{"compound": "tetragonal WMo₂Co₂", "space_group": "I4mm, no. 107", "method": "PET-OMat-S (machine-learned potential)", "formation energy per atom [eV/atom]": 0.09}
{"compound": "TiMo2S3Se3", "space_group": "Cm", "method": "r2SCAN+rVV10", "remark": "doubtful: it includes the strain energy of another functional's geometry", "formation energy per atom [eV/atom]": -0.99}